1T-PtS2 (space group P-3m1) | RS-DDH | calculated largest energy gap near the Fermi level: 1.112 eV | calculated E_gap (HOMO-LUMO): 1.112 eV; vs experiment: band gap = 0.95 eV (layer-type structure)
BiCuZn (space group F-43m) | PBEsol+SOC | electronic DOS in a window of about ±0.4 eV centered on the Fermi energy: 0.317 states/eV per atom
BaGe2Rh3 (space group Imma) | r²SCAN+SOC | electronic DOS in a window of about ±0.4 eV centered on the Fermi energy: 0.392 states/eV per atom
Ir3Mn (space group Pm-3m), (111) slab, 6.5 Å thick film | r²SCAN+rVV10 | magnetic moment: 0.8 Bohr magnetons per atom
AsTeU (space group P4/nmm), (100) slab, 4.1 Å thick film | SCAN+rVV10 | maximum local spin moment: 1.557 Bohr magnetons
B2Ba2CaPt7 (space group C2/m), V(B)^0, 36-atom supercell, referenced to the pure elements | BEEF-vdW (remark: doubtful: it includes the strain energy of another functional's geometry) | E_f: 0.8 eV
Al2AuZr2 (space group C2/m), Cd(Au), 1/6 substitution | r²SCAN+D3(BJ)-ATM | electronic DOS in a window of about ±0.4 eV centered on the Fermi energy: 0.545 states/eV per atom
ordered ZnGa1.5Al1.25In0.25 (space group C2/m) | DFT (PBEsol) | cell volume per atom: 17 Å³/atom
ClHSZr (space group R3m), Cl(S)^0, 28-atom supercell, referenced to the pure elements | PET-OMat-S (machine-learned potential) (remark: doubtful: it includes the strain energy of another functional's geometry) | E_f: -0.7 eV
Cr4SnS8 (space group F-43m), (001) surface, 10.0 Å film | hybrid DFT (HSE06) | ionization potential: 6.1 eV
SnGeBi4Se8 (space group Cm), sheet, 2 layers | vdW-DF2 | cleavage energy: 0.3 J/m^2
Pd5Se4 (space group P2_1/c), (010) slab, 9.2 Å thick film | DFT (PBEsol) | vacuum work function: 4.9 eV